{"compound": "Nb6VPt", "space_group": "I4/mmm", "method": "r²SCAN-L", "mean density of states in a window of roughly ±0.4 eV centred on EF [states/eV per atom]": 0.965}
{"compound": "Ta3W2Mo4", "space_group": "P-3m1", "system": "neutral W vacancy, 36-atom cell, from the pure elements", "method": "optB88-vdW", "remark": "doubtful: it includes the strain energy of another functional's geometry", "formation energy E_f [eV]": 4.48}
{"compound": "Sc3PdAg2", "space_group": "P4/mmm", "method": "PET-OMat-S (machine-learned potential)", "average volume per atom [Å3/atom]": 19.6}
{"compound": "Ag5Pd", "space_group": "Cmmm", "method": "hybrid DFT (HSE06)", "theoretical bandgap [eV]": 0.00}
{"compound": "Zn2Al7", "space_group": "P-31m", "system": "(10-10) surface, 16.9 Å film", "method": "DFT (r2SCAN)", "remark": "doubtful", "mean density of states in a window of roughly ±0.2 eV centred on EF [states/eV per atom]": 0.364}
{"compound": "SnCd2SiAs4", "space_group": "I-4", "system": "Ta incorporated on the Sn sublattice, substituted fraction x = 1/4", "method": "DFT (r2SCAN)", "lattice constant a [Å]": 6.004, "cell length c [Å]": 11.50, "⟨d⟩ from the doped site to its 4 NNs [Å]": 2.499, "lattice volume change on a per-atom basis [%]": -0.752}
{"compound": "AgLa5Mg4", "space_group": "P4/mmm", "system": "Li incorporated on the Ag sublattice, substituted fraction x = 1/4", "method": "hybrid DFT (HSE06)", "energy of substitution [eV]": 0.68}
{"compound": "Ba3OS2", "space_group": "P-3m1", "system": "neutral Ba vacancy (next to 3 O and 3 S), simulation box of 24 atoms", "method": "DD-r²SCANH", "theoretical highest occupied to lowest unoccupied eigenvalue gap [eV]": 0.000, "M_tot per cell [μB]": 2, "highest spin magnetic moment among all atomic sites [μB]": 0.221}
{"compound": "TaW2Mo", "space_group": "Imm2", "method": "DFT-PBEsol", "S-wave velocity of the polycrystalline material [km/s]": 2.769, "Debye temperature from elastic constants [K]": 365.6}
{"compound": "ScAg4", "space_group": "I4/m", "system": "(110) surface, 13.8 Å film", "method": "DFT-PBEsol", "workfunction [eV]": 4.38}
{"compound": "alpha-UO3 (10-10) surface", "space_group": "P-3m1", "system": "9.8 Å thick", "method": "hybrid DFT (HSE06)", "electron affinity [eV]": 5.32}
{"compound": "RhAg2Br6", "space_group": "P-31m", "method": "r²SCAN+D3(BJ)", "lattice constant a [Å]": 6.779, "cell length c [Å]": 6.023, "ρ [g/cm^3]": 5.528, "mean distance to the closest neighbouring atom [Å]": 2.557, "average layer spacing d_avg [Å]": 6.023}
{"compound": "TaFeCaO5", "space_group": "C2/c", "system": "neutral Fe antisite on the Ca site, simulation box of 32 atoms", "method": "N12", "M_tot per cell [μB]": 4.002, "highest spin magnetic moment among all atomic sites [μB]": 3.712}
{"compound": "ZrHf4C2N3", "space_group": "I4mm", "method": "PET-OMat-S (machine-learned potential)", "remark": "without LO-TO splitting", "ω_max(Γ) [1/cm]": 586}
{"compound": "Hg2Cd2SSe3", "space_group": "R3m", "system": "Br incorporated on the Se sublattice (next to 3 Cd and 1 Hg), substituted fraction x = 1/12", "method": "hybrid DFT (HSE06)", "theoretical largest gap near EF [eV]": 0.288, "theoretical highest occupied to lowest unoccupied eigenvalue gap [eV]": 0.000}
{"compound": "MgLa2Zn4Si3", "space_group": "P-4m2", "method": "DFT-PBEsol", "bulk modulus B0 [GPa]": 84}
{"compound": "RhRb3H6", "space_group": "Fm-3m", "method": "DFT-PBEsol", "theoretical bandgap [eV]": 2.98}
{"compound": "SnCoY", "space_group": "Pnma", "system": "Al incorporated on the Co sublattice, substituted fraction x = 1/8", "method": "optPBE-vdW", "mean density of states in a window of roughly ±0.4 eV centred on EF [states/eV per atom]": 0.854}
{"compound": "Ca5SbP2", "space_group": "I4/mcm", "system": "neutral Sb antisite on the Ca site (3-fold site), simulation box of 32 atoms", "method": "vdW-DF3-opt2", "mean density of states in a window of roughly ±0.4 eV centred on EF [states/eV per atom]": 0.278}
{"compound": "Zn2IrY8", "space_group": "C2/m", "method": "DFT-PBEsol", "average volume per atom [Å3/atom]": 25.5}
{"compound": "Al5W2 (100) surface", "space_group": "P4/mbm", "system": "13.7 Å thick", "method": "WC", "remark": "doubtful", "mean density of states in a window of roughly ±0.2 eV centred on EF [states/eV per atom]": 0.547}
{"compound": "ScYN2 (110) surface", "space_group": "I4_1/amd", "system": "9.9 Å thick", "method": "HSEsol", "theoretical smallest valence-to-conduction band gap at the same k-point [eV]": 1.807}
{"compound": "NiRu6Ta5", "space_group": "Immm", "system": "neutral Ru vacancy (next to 1 Ni, 5 Ru and 7 Ta), simulation box of 24 atoms", "method": "DFT (r2SCAN)", "average outward relaxation of the first-neighbor shell around the defect [Å]": -0.028, "maximum change in position of a host atom [Å]": 0.148}
{"compound": "AuPdCa2 (110) surface", "space_group": "Fm-3m", "system": "12.5 Å thick", "method": "BEEF-vdW", "remark": "doubtful", "mean density of states in a window of roughly ±0.2 eV centred on EF [states/eV per atom]": 0.522}